Computed values

Calculations on the (010) surface of Sc2Pt4AlGe [Amm2] (5.3 Å film) with DFT (PBEsol) yield a D(E) averaged from about 0.2 eV below to about 0.2 eV above E_F of 0.571 states/eV per atom.
With DFT (PBEsol), we obtain for the (100) facet of Mo3Ti2Si3 [#72] (9.6 Å film) a D(E) averaged from about 0.2 eV below to about 0.2 eV above E_F of 0.935 states/eV per atom.
With DFT (PBEsol), we obtain for the (100) facet of Ni4YSb2 [#136] (11.1 Å film) (remark: doubtful: the cells may differ in a second way, such as a distortion that only some of them made, so their differences needn't come from the stated change) a D(E) averaged from about 0.2 eV below to about 0.2 eV above E_F of 0.949 states/eV per atom.
With r2SCAN+D3(BJ)-ATM, we obtain for the (100) facet of Sn2Ir2Ba [#129] (6.8 Å film) a D(E) averaged from about 0.2 eV below to about 0.2 eV above E_F of 0.478 states/eV per atom.
With HSE06 hybrid DFT, we obtain for the (0001) facet of Fe3Mn [#194] (9.7 Å film) (remark: doubtful) a D(E) averaged from about 0.2 eV below to about 0.2 eV above E_F of 0.480 states/eV per atom and an electron spin polarization in an energy window around E_F of -27.27 %.
With HSE06 hybrid DFT, we obtain for the (001) facet of SnNiPd [#11] (12.4 Å film) a D(E) averaged from about 0.2 eV below to about 0.2 eV above E_F of 0.298 states/eV per atom.
With DFT-LDA, we obtain for FeWBaP2 [#119] a D(E) averaged from about 0.2 eV below to about 0.2 eV above E_F of 0.795 states/eV per atom, an electron spin polarization in an energy window around E_F of -1.96 % and a largest local magnetic moment (spin contribution) of 1.710 μ_B.
With BLYP, we obtain for a (010) film of Ti5TaCo6 (about 12 Å thick ({110} on the underlying cubic axes)) a D(E) averaged from about 0.2 eV below to about 0.2 eV above E_F of 1.013 states/eV per atom, an electron spin polarization in an energy window around E_F of 13.39 % and a largest local magnetic moment (spin contribution) of 0.616 μ_B.
With r2SCAN meta-GGA, we obtain for the (11-20) facet of MoNbN2 [#194] (5.8 Å film) a D(E) averaged from about 0.2 eV below to about 0.2 eV above E_F of 0.424 states/eV per atom.
With HSE06 hybrid DFT, we obtain for the (110) facet of MnP-type ZrTe (5.0 Å film) a D(E) averaged from about 0.2 eV below to about 0.2 eV above E_F of 0.619 states/eV per atom.
With PBEsol+SOC, we obtain for the (0001) facet of In2Pd4Ti3 [#164] (8.5 Å film) a D(E) averaged from about 0.2 eV below to about 0.2 eV above E_F of 0.864 states/eV per atom.
Calculations on Co3Ta [#194] with HSE03 yield a D(E) averaged from about 0.2 eV below to about 0.2 eV above E_F of 0.595 states/eV per atom.
With rev-vdW-DF2, we obtain for a 2D form of 1T-TiS2 [#164] (1 layer) a D(E) averaged from about 0.2 eV below to about 0.2 eV above E_F of 0.211 states/eV per atom.
With r2SCAN meta-GGA, we obtain for the (110) facet of InZnScY [#216] (5.0 Å film) a D(E) averaged from about 0.2 eV below to about 0.2 eV above E_F of 1.288 states/eV per atom.
With rev-vdW-DF2, we obtain for a (100)-oriented slab of Pd2La2Ge (about 11 Å thick (on the ordered crystal's own axes)) a D(E) averaged from about 0.2 eV below to about 0.2 eV above E_F of 0.529 states/eV per atom.
Calculations on Ni4Ru [#87] with r2SCAN meta-GGA yield a D(E) averaged from about 0.2 eV below to about 0.2 eV above E_F of 1.391 states/eV per atom.
Calculations on the (10-10) facet of NbZr2CN2 [#164] (11.1 Å film) with HSE06 hybrid DFT yield a D(E) averaged from about 0.2 eV below to about 0.2 eV above E_F of 0.302 states/eV per atom.
Calculations on the (001) facet of Zr5Se4 [#87] (7.2 Å film) with r2SCAN meta-GGA yield a D(E) averaged from about 0.2 eV below to about 0.2 eV above E_F of 0.726 states/eV per atom.
With r2SCAN+SOC, we obtain for SrZn2 [P6/mmm] a D(E) averaged from about 0.2 eV below to about 0.2 eV above E_F of 0.683 states/eV per atom and a mean Fermi speed of 6.234 10⁵ m/s.
Calculations on the (100) facet of Al2Pt5Y [#139] (10.2 Å film) with optB88-vdW yield a D(E) averaged from about 0.2 eV below to about 0.2 eV above E_F of 0.411 states/eV per atom.
Calculations on the (111) surface of Ti3Te [Pm-3m] (9.4 Å film) with DFT (PBEsol) yield a D(E) averaged from about 0.2 eV below to about 0.2 eV above E_F of 1.175 states/eV per atom.
With HISS, we obtain for a 2D form of Ta2Te3 [#12] (2 layers) a D(E) averaged from about 0.2 eV below to about 0.2 eV above E_F of 0.244 states/eV per atom.
Calculations on the (010) facet of CoZr2Si2 [#12] (7.7 Å film) with r2SCAN+rVV10 yield a D(E) averaged from about 0.2 eV below to about 0.2 eV above E_F of 0.848 states/eV per atom.
With r2SCAN meta-GGA, we obtain for the (110) facet of Ni2Sc3Mg [#123] (4.4 Å film) a D(E) averaged from about 0.2 eV below to about 0.2 eV above E_F of 0.854 states/eV per atom.